DFT results

Formula, Space group, System, Method, Result
Fr2 Pd1 Po2, No. 71, -, r2SCAN+rVV10, E(VB) − E(VB−1) 0.01 eV
O5 Rb2 Si2, No. 15, -, r2SCAN meta-GGA, Rb 4p orbital occupancy per atom 6.0; Rb 4p-band center vs. VBM (occupied states) -8.92 eV; Si 3p orbital occupancy per atom 1.0; Si 3p-band center vs. VBM (occupied states) -4.57 eV; O 2p orbital occupancy per atom 5.2; O 2p-band center vs. VBM (occupied states) -2.49 eV
BaRhIrZn, R3m, 193Ir Mössbauer spectrum, r2SCAN meta-GGA, chemical isomer shift of Ir relative to iridium metal 0.90 mm/s
Fr3 O4 Pt1, No. 139, -, r2SCAN meta-GGA, net magnetization 0.00 Bohr magnetons per atom
Eu1 Ge2 N4 Sr1, No. 82, -, r2SCAN meta-GGA, minimum germanium–nitrogen bond distance d_min 1.87 angstrom; minimum europium–nitrogen bond distance d_min 2.57 angstrom; minimum strontium–nitrogen bond distance d_min 2.58 angstrom
Br5 Cs2 Na1 Pb1, No. 36, -, r2SCAN+rVV10, "computed direct gap Eg,dir with spin-orbit coupling included 2.89 eV"
Ca2 Cs2 O9 Si3, No. 7, -, r2SCAN meta-GGA, me* (DOS) 0.49 m_0; Nc at room temperature 8.5e+18 per cm³; gap to the next-higher conduction band 1.09 eV; effective hole mass 22 m_0; hole density-of-states effective mass 19 m_0; NV (300 K) 2e+21 per cm³
ordered Zr2In0.5Al0.5C, No. 187, -, r2SCAN meta-GGA, EFG tensor eigenvalue Vzz for In -26.9 ×10²¹ V/m²; EFG asymmetry parameter η at the In site 0.00; size of the In NMR quadrupolar coupling CQ 502 MHz; highest In NQR frequency 83.6 MHz; EFG tensor eigenvalue Vzz for Al -5.42 ×10²¹ V/m²; EFG asymmetry parameter η at the Al site 0.00